With MACE-MPA-0 (machine-learned potential), we obtain for Ba2AlInSn2H2 (Pm) an alloy formation enthalpy from the P3m1 parent compounds BaInSnH and BaAlSnH of -2.803 meV atom⁻¹.